Simulation summary

r²SCAN ΔSCF on r²SCAN+rVV10 geometries gives a surface Al atom (bonded to 6 Ru and 4 Al, and to Hf of the adsorbate; 0.1 Å above the adsorbate-free surface's top heavy atom) beside intact adsorbed HfCp(NMe2)3 on clean (110) surface of RuAl (θ = 1.00 nm⁻²) (remark: its lab check passed, but had no case like this; partly dissociated, with a bond stretched by over 18%; at best metastable, as a reacted form is lower) an Al 2p3/2 BE shift from the substrate signal of 0.45 eV, an initial-state term of ΔE_B(Al 2p3/2) relative to the substrate line of 0.60 eV and a final-state (screening) contribution to the Al 2p3/2 binding energy shift from the substrate line of -0.15 eV.
PBEsol ΔSCF on r²SCAN+rVV10 geometries predicts that a surface Al atom (bonded to 5 O, and to N of the adsorbate; 2.0 Å below the adsorbate-free surface's top heavy atom) beside intact adsorbed aniline on amorphous Al2O3 with a surface OH density of 7.2 nm⁻² (θ = 0.90 nm⁻²) (remark: one small patch, and a learned potential made the glass; the surface is metastable, as it has a lower form) has an Al 2p3/2 BE shift from the substrate signal of 0.53 eV.